DFT results

When a F–Si defect pair (Fᵢ–Si_C) in 4H-SiC (k-type C site, M = 1 μB (q = +2), M = 0 μB (q = +1), metastable structure at q = +2) is calculated with HSE06 (remark: one charge is never the lowest (negative U)), the mass-weighted atomic displacement between the relaxed +2 and +1 charge states is 1.30 amu^½ Å and the largest atomic displacement between the +2 and +1 charge states is 0.18 angstrom.

We ran HSE06 on interstitial C near the interface of nitrided SiO2 on the polar faces of 4H-SiC (0.6 Å into the amorphous SiO2 from interface 2, the C face, (000-1), of 4H-SiC against nitrided SiO2, bonded to 1 C + 3 Si at charge +2, bonded to 1 C + 2 Si at charge -4) (remark: one site in one model; one charge is only metastable; includes a wider rearrangement of the stack; its rebonding leaves an atom further out short of a bond; the defect moves or rebonds away from this site; not converged with the cell's size; this method missed its lab check; includes rebonding) and found that its ΔQ between the relaxed geometries of charge states -1 and -3 is 15.5 amu^½ Å.

We ran HSE06 on interstitial Si near the interface of HfO2/SiO2 on Si(001) (2.5 Å into the amorphous HfO2 from interface 2, the first interface of SiO2 with HfO2, bonded to 1 Hf + 3 O at charge +2, bonded to 1 Hf + 3 O at charge 0) (remark: one site in one model; one charge is only metastable; the glass itself may hold the carrier; includes a wider rearrangement of the stack; not converged with the cell's size; this method missed its lab check; includes rebonding) and found that its ΔQ between the relaxed geometries of charge states +2 and +1 is 16.2 amu^½ Å.

When a vacancy–Mg defect pair (V_Ga–Mg_Ga) in GaN (net magnetization 1 μB (q = +1), 0 μB (q = 0)) is calculated with DD-r2SCAN, the mass-weighted atomic displacement between the relaxed +1 and 0 charge states is 1.87 amu^½ Å and the largest atomic displacement between the +1 and 0 charge states is 0.13 angstrom.

We ran HISS on C on O's site next to P on Si's site in α-quartz SiO2 [P3221] (net spin 1 μB at charge 0 and 0 μB at charge -1) and found that its mass-weighted atomic displacement between the relaxed 0 and -1 charge states is 1.86 amu^½ Å and its largest atomic displacement between the 0 and -1 charge states is 0.17 angstrom.

When F on O's site next to a vacancy of Ga in beta-Ga2O3 [C2/m] (on the Ga site with 4 O neighbours at a mean 1.84 Å and the O site with 3 Ga neighbours at a mean 1.91 Å, net spin 1 μB at charge -1 and 0 μB at charge -2, in a metastable form at charge -1) is calculated with r2SCAN, the mass-weighted atomic displacement between the relaxed -1 and -2 charge states is 2.04 amu^½ Å and the largest atomic displacement between the -1 and -2 charge states is 0.11 angstrom.

When a Ni-on-Ge substitution (Ni_Ge) in argutite (GeO₂) (net magnetization 0 μB (q = 0), 1 μB (q = -1)) is calculated with HSE06, the mass-weighted atomic displacement between the relaxed 0 and -1 charge states is 1.20 amu^½ Å and the largest atomic displacement between the 0 and -1 charge states is 0.12 angstrom.

We ran HISS on a Cl-on-O substitution (Cl_O) in alpha-Al₂O₃ (net magnetization 1 μB (q = 0), 0 μB (q = -1)) (remark: one charge is never the lowest (negative U)) and found that its mass-weighted atomic displacement between the relaxed 0 and -1 charge states is 2.13 amu^½ Å and its largest atomic displacement between the 0 and -1 charge states is 0.24 angstrom.